Calculated properties

| Formula | Space group | System | Method | Remark | Result |
|---|---|---|---|---|---|
| VMo2C2(11-20) surface | R-3m | 7.4 Å slab | r²SCAN | - | ⟨dNN⟩ 2.009 Å; film thickness t from the outermost nuclear positions 6.091 Å; minimum nearest-neighbour distance 1.945 Å |
| AuCu5(10-10) surface | P-62m | 3.9 Å slab | r²SCAN | - | ⟨dNN⟩ 2.471 Å; film thickness t from the outermost nuclear positions 2.458 Å; minimum nearest-neighbour distance 2.433 Å |
| La2Ir2Ni(100) surface | Immm | 4.3 Å slab | r²SCAN | - | ⟨dNN⟩ 2.569 Å; film thickness t from the outermost nuclear positions 2.899 Å; minimum nearest-neighbour distance 2.375 Å |
| NiAu8(001) surface | I4/mmm | 4.0 Å slab | GGA-PBEsol | - | ⟨dNN⟩ 2.704 Å; film thickness t from the outermost nuclear positions 2.136 Å; minimum nearest-neighbour distance 2.625 Å |
| Mg3Pd | - | slab cut parallel to the (11-20) plane, ~12 Å thick, outermost Mg replaced by Au | GGA-PBEsol | - | ⟨dNN⟩ 2.629 Å; vertical height h between the lowest and highest atoms 8.892 Å; dNN between a substituted site and the rest of the film 2.636 Å |
| Cs2SnHg2Te4(010) surface | C2/m | 9.4 Å slab | HSE | - | ⟨dNN⟩ 2.989 Å; film thickness t from the outermost nuclear positions 7.869 Å; minimum nearest-neighbour distance 2.627 Å |
| CaMg6Zn6(10-11) surface | P6/mmm | 4.2 Å slab | r²SCAN | - | ⟨dNN⟩ 2.756 Å; film thickness t from the outermost nuclear positions 3.466 Å; minimum nearest-neighbour distance 2.604 Å |
| AgCuAl4(11-20) surface | P3m1 | 8.5 Å slab | r²SCAN | - | ⟨dNN⟩ 2.613 Å; film thickness t from the outermost nuclear positions 7.107 Å; minimum nearest-neighbour distance 2.397 Å |
| Sc5Pd4Zn | P4/mmm | (110) surface, 9.2 Å film | r²SCAN | - | ⟨dNN⟩ 2.750 Å; film thickness t from the outermost nuclear positions 7.145 Å; minimum nearest-neighbour distance 2.671 Å |
| TiGa2(001) surface | I4_1/amd | 6.0 Å slab | r²SCAN | - | ⟨dNN⟩ 2.708 Å; film thickness t from the outermost nuclear positions 4.353 Å; minimum nearest-neighbour distance 2.669 Å |
| YRh4Ga2Al | R-3m | (10-10) surface, 3.7 Å film | r²SCAN | - | ⟨dNN⟩ 2.492 Å; film thickness t from the outermost nuclear positions 3.940 Å; minimum nearest-neighbour distance 2.370 Å |
| CrPd3Au(110) surface | C2/c | 8.6 Å slab | r²SCAN | not the ground state | ⟨dNN⟩ 2.667 Å; film thickness t from the outermost nuclear positions 7.683 Å; minimum nearest-neighbour distance 2.501 Å |